AM05 run on hexagonal Ag3Au2Mg3 [P-62m, hexagonal] finished: near-Fermi-level density of states (DOS, window half-width ≈ 0.2 eV) = 0.293 states/eV per atom
LDA run on hexagonal AlAuZr [P63/mmc, hexagonal], ε_[11-20] = -3%, uniaxial finished: near-Fermi-level density of states (DOS, window half-width ≈ 0.2 eV) = 0.649 states/eV per atom
LDA run on hexagonal Ga2Al4Ca3 [P-62m, hexagonal] (remark: doubtful) finished: near-Fermi-level density of states (DOS, window half-width ≈ 0.2 eV) = 0.390 states/eV per atom
r2SCAN run on cubic AuBe2 [Fd-3m, cubic] finished: near-Fermi-level density of states (DOS, window half-width ≈ 0.2 eV) = 0.123 states/eV per atom, isotropically averaged Drude plasma energy = 6.199 eV, product of resistivity and electron mean free path, averaged over directions = 14.96 10⁻¹⁶ Ω m²
SOGGA11 run on tetragonal CuAuAl4 [I422, tetragonal] (remark: doubtful) finished: near-Fermi-level density of states (DOS, window half-width ≈ 0.2 eV) = 0.377 states/eV per atom
PBEsol run on tetragonal NiPt2Fe [P4/mmm, tetragonal] finished: near-Fermi-level density of states (DOS, window half-width ≈ 0.2 eV) = 0.873 states/eV per atom, average Fermi velocity = 3.463 10⁵ m/s, spin polarisation of the electronic states near the Fermi level = -56.24 %, largest single-site spin moment (m_max) = 3.166 Bohr magnetons
HSE06 run on trigonal In2Ni2Ge [P-3m1, trigonal] finished: near-Fermi-level density of states (DOS, window half-width ≈ 0.2 eV) = 0.249 states/eV per atom
mBEEF run on cubic AlPt2Ti [Fm-3m, cubic] finished: near-Fermi-level density of states (DOS, window half-width ≈ 0.2 eV) = 0.708 states/eV per atom, average Fermi velocity = 4.527 10⁵ m/s